Simulation summary

At the r2SCAN + spin-orbit coupling level, Al2ZnFe (space group P4/mmm) shows a magneto-crystalline anisotropy energy density K_MCA of 0.077 MJ/m³ and a magneto-crystalline anisotropy energy E_MCA of 0.025 meV per magnetic atom.